Calculated properties

hexagonal iron(III) selenite (Fe2(SeO3)3) [#176]; PBE0; calculated band gap: 4.4 eV